HfMo2 (space group Fd-3m), r2SCAN structure by DFT-r2SCAN → product of bulk resistivity and electron mean free path, ρ₀λ, for constant mean free path 12.1 ×10⁻¹⁶ Ω m²